Computed values

According to r²SCAN, LaFe4Al8 (I4/mmm) has a volume of 15.3 Å³/atom.
According to r²SCAN, Sc2NiIr3 (R-3m) has a unscreened plasma energy of free electrons of 3.84 eV, a lowest plasmon of 22.05 eV, a plasmonic quality −ε1/ε2 at 633 nm of 0.23, a sunlight absorbed by an opaque piece of 34 %, a daylight through a 10 nm film of 14 % and a width of hyperbolic range of 0.00 eV.
At the r²SCAN shifted to the HSE06 gap level, CaO6SbV (P-31c) shows an onset of direct absorption at 1 per μm of 3.37 eV, a computed onset above band gap of 0.20 eV, an onset of direct absorption at 10 per μm of 3.56 eV, a direct absorption at 589 nm of 0.00 per μm and an efficiency of an ideal solar cell 0.5 μm thick by direct absorption of 1.8 %.
According to r²SCAN+U, manganese(IV) selenite (Mn(SeO3)2) (P21/c) has an electron density of states mass of 2.4 m_e, an effective density of conduction states at 300 K of 9.5e+19 per cm³, a distance to the next conduction band of its spin of 0.00 eV, a distance to the conduction bottom of the other spin of 0.89 eV, a hole mass of 3.4 m_e and a hole density of states mass of 3.3 m_e.
According to r²SCAN+rVV10, C26H22CuN4O10 (P-1) has a field gradient Vzz (Cu) of -15.3 ×10²¹ V/m², a field gradient's asymmetry (Cu) of 0.07, a quadrupole coupling size (Cu) of 81.6 MHz and a highest NQR line (Cu) of 40.8 MHz.
According to r²SCAN, Cu2GaO7Sr2Y (Ima2) has an electron effective mass of 1.00 m_e.
According to r²SCAN+U+rVV10, Cl6MnNaRb3 (R-3m) has a mean Bader basin volume (Rb) of 28.6 Å³, a mean Bader basin volume (Na) of 8.9 Å³, a mean Bader basin volume (Mn) of 11.4 Å³ and a mean Bader basin volume (Cl) of 35.0 Å³.
At the r²SCAN level, F6PdSe (R-3) shows a magnetic moment of 0.00 μB/atom.
At the r²SCAN level, AgCa2Si (P21/m) shows a reflectance (450 nm) of 45 %, a reflectance (550 nm) of 53 %, a reflectance (633 nm) of 56 % and a reflectance (650 nm) of 56 %.
At the r²SCAN level, FeNiTiZn (F-43m) shows a reflectance (450 nm) of 57 %, a reflectance (550 nm) of 52 %, a reflectance (633 nm) of 52 % and a reflectance (650 nm) of 51 %.
According to r²SCAN, Bi2CdHfO6 (R3) has a field gradient Vzz (Cd) of 7.92 ×10²¹ V/m², a field gradient's asymmetry (Cd) of 0.00, a field gradient Vzz (Hf) of 13.2 ×10²¹ V/m², a field gradient's asymmetry (Hf) of 0.00, a quadrupole coupling size (Hf) of 1078 MHz and a highest NQR line (Hf) of 231 MHz.
According to r²SCAN, AuGaSi (C2/m) has an electrons per atom (filled shells, Si 3p) of 2.8 and a band centre from the Fermi level (filled shells, Si 3p) of -4.23 eV.
According to r²SCAN, SrNpVO6 (P312) has an electron effective mass of 3.10 m_e.
At the r²SCAN level, O8PbThV2 (I-4m2) shows an electron effective mass of 1.60 m_e.
At the r²SCAN level, Ga3GeLa2 (Pmm2) shows a states at the Fermi level of 0.38 per eV per atom.
At the r²SCAN+rVV10 level, CrK3Pu2Te6 (C2/m) shows an electron effective mass of 3.70 m_e.